A (11-20)-oriented surface of CuPt-ordered InGaP₂ (8.1 Å film) was studied in PBEsol+D3(BJ), where its electron affinity equals 4.01 eV.

Within PBEsol, a (11-20)-oriented surface of AlBNAs (space group R3m, rhombohedral) (9.8 Å film) is found to have an electron affinity of 4.08 eV.

Within rev-vdW-DF2, a 2D slab of MoO₃-II (2 layers) is found to have an electron affinity of 6.99 eV. Measurements on MoO3 (Pnma) find an electron affinity of 6.4 eV.

The (100) surface of GeSe2 (space group Fdd2) (6.9 Å film) was studied in HSE06@PBE, where its electron affinity equals 4.01 eV.

A (0001)-oriented surface of LuInO₃ (space group R-3, rhombohedral) (9.8 Å film) was studied in HSE06@PBE, where its electron affinity equals 1.44 eV.

The (10-10) surface of wurtzite GaAs (space group P63mc) (10.4 Å film) was studied in PBE0@PBE, where its electron affinity equals 3.33 eV. In the lab, GaAs (cubic, F-43m) shows an electron affinity of 4.07 eV.

A (11-20)-oriented surface of CdZnTe₂ (space group R3m, rhombohedral) (6.8 Å film) was studied in PW91, where its electron affinity equals 3.74 eV.

Within PBE, a (010)-oriented surface of Si₂CGe (space group Cm, monoclinic) (6.9 Å film) is found to have an electron affinity of 4.27 eV.

Within PBE, a (100)-oriented surface of Si₃GeSn₂ (space group Imm2, orthorhombic) (8.2 Å film, hydrogen-capped) is found to have an electron affinity of 3.47 eV.

Within PBE, a (11-20)-oriented surface of Na₂Li₂TeSe (space group R3m, rhombohedral) (11.8 Å film) is found to have an electron affinity of 2.00 eV.

The (0001) surface of alpha-Ga2O3 (space group R-3c) (4.5 Å film) was studied in HSE06@PBE, where its electron affinity equals 3.58 eV. In experiments on Ga2O3 (C2/m), the electron affinity is 4 eV.

Within HSE06@PBE, the (11-20) surface of Ga2AlP2As (space group P3m1) (4.0 Å film) is found to have an electron affinity of 3.39 eV.

Within HSE06, a 2D slab of Mg₂CaCl₆ (space group C2/m, monoclinic) (1 layer) is found to have an electron affinity of 2.08 eV.

A Fe-for-Mo substitution (Fe_{Mo}) (next to 3 S, 2 Se and 1 Te) in a sheet of Mo₂S₂SeTe (12.5% Fe) was studied in PBE (remark: doubtful), where its electron affinity equals 3.95 eV.

Within HSE06@PBE, the (11-20) surface of hexagonal diamond Si (space group P63/mmc) (5.7 Å film, hydrogen-capped) is found to have an electron affinity of 2.74 eV.

Within PBEsol, a film, in (100) orientation, of HfO₂ (about 9 Å thick) is found to have an electron affinity of 1.84 eV.